Simulation summary

Within ωB97X-D3(BJ), gaseous ScCl3(thf)⁺ (doublet, cation of: trichloro(tetrahydrofuran)scandium) is found to have a θ_max(Cl–Sc–O) of 111 °.